Simulation summary

r²SCAN run on CsBiSSe (R3m), +1.6% biaxial (0001) strain at constant perpendicular cell length finished: harmonic mean of the directional hole effective masses = 0.949 m_0, strain-induced change in total energy = 4.221 meV/atom, mean in-plane stress σ_∥ (positive = tensile) = 1.259 GPa
HSE12s run on Ti2PSb (P6_3/mmc), +2% [11-20] uniaxial strain finished: V/N = 17.7 Å³/atom
SCAN0 run on CsHgGaF6 (P312), +4.5% shear strain between [11-20] and [1-100] finished: calculated VBM–CBM gap = 6.21 eV
HSE run on AuPbAs (P2_13) finished: lowest zone-center optical phonon frequency (negative if imaginary) = 37.14 cm⁻¹
PET-OMat-S (machine-learned potential) run on Ga2Al5As2Sb5 (R3m) finished: stiffness matrix element C44 = 26.74 GPa, VRH Poisson's ratio = 0.255, hardness (Vickers, empirical estimate) = 4.561 GPa, polycrystalline longitudinal sound velocity = 4.595 km s⁻¹, S-wave velocity of the polycrystalline material = 2.637 km s⁻¹, elastic-constant Debye temperature T_D = 286.5 K
MACE-MPA-0 (machine-learned potential) run on Ti6Mo7 (R-3m) finished: stiffness matrix element C44 = 27.58 GPa, VRH Poisson's ratio = 0.387, polycrystalline longitudinal sound velocity = 5.424 km s⁻¹, S-wave velocity of the polycrystalline material = 2.326 km s⁻¹, elastic-constant Debye temperature T_D = 305.3 K
HSE run on scheelite zirconium germanate finished: calculated lowest direct bandgap = 5.996 eV
SevenNet-l3i5 (machine-learned potential) run on MgCu2SiTe4 (Amm2) finished: formation energy per atom = -0.22 eV atom⁻¹
r²SCAN run on La6Al2NO (Fm-3m), -3% biaxial strain in the (110) plane finished: strain-induced change in total energy = 21.67 meV/atom, mean in-plane stress σ_∥ (positive = tensile) = -4.591 GPa
DFT-LDA run on CaCrCoC2 (I-4m2), 120° spin spiral (remark: doubtful: it includes the strain energy of another functional's geometry) finished: relative energy (ferromagnetic start = 0) = -0.136 meV per Cr atom
MACE-MPA-0 (machine-learned potential) run on Ru3ZnSi2 (P4/mmm), at 9 GPa finished: V/N = 12.5 Å³/atom
GGA-PBEsol run on Y4AsP2Sb (Cmmm) finished: calculated VBM–CBM gap = 0.00 eV
GGA-PBEsol run on CrFePt6 (P4/mmm), (110) plane strained biaxially by -0.8% finished: net magnetization = 0.89 Bohr magnetons per atom
LAK run on Ti2CoPtSi2 (R3m) finished: electronic density of states near the Fermi level (within about 0.2 eV) = 0.549 states/eV per atom
r²SCAN+rVV10 run on Mo2TiSe3Te3 (P3m1), lattice parameters set to Zr2TiSe3Te3 values finished: reflectivity R(λ = 589 nm) = 29.31 %, real part of the complex refractive index at 589 nm = 2.626, real part of the complex refractive index at 193 nm = 1.611, 193 nm extinction coefficient = 1.301
r²SCAN run on IrNiFe2Ag3 (Cm) finished: formation energy per atom = 0.27 eV atom⁻¹
HSE run on LuMoO4 (I4_1/amd) finished: largest local magnetic moment (spin contribution) = 0.434 μB
GGA-PBEsol run on VMnNi2 (I4/mmm) (remark: doubtful) finished: lowest zone-center optical phonon frequency (negative if imaginary) = 206.9 cm⁻¹
EAM (force field) run on Pt5Ag3 (Amm2), (001) plane strained biaxially by -1% finished: strain-induced change in total energy = 2.604 meV/atom, mean in-plane stress σ_∥ (positive = tensile) = -2.665 GPa
r²SCAN run on Mg2CdSn2S5 (R3m) finished: D_calc = 4.431 g/cm3, nearest-neighbor distance averaged over all atoms = 2.731 Å, cell length a = 3.873 Å, lattice parameter c = 48.36 Å, average distance from the Mg site to its 6 nearest neighbors = 2.661 Å
r²SCAN+rVV10 run on C10H7P3 (P-1) finished: harmonic mean of the directional hole effective masses = 2.751 m_0
HSE run on Sr6LiMgIn4 (C2/m), -0.5% [100] uniaxial strain finished: calculated VBM–CBM gap = 0.00 eV
optPBE-vdW run on VPt7 (Fm-3m) (remark: doubtful) finished: net magnetization = 0.19 Bohr magnetons per atom
GGA-PBEsol run on WMnFeAl (F-43m) finished: cell length a = 5.800 Å, D_calc = 10.95 g/cm3, nearest-neighbor distance averaged over all atoms = 2.512 Å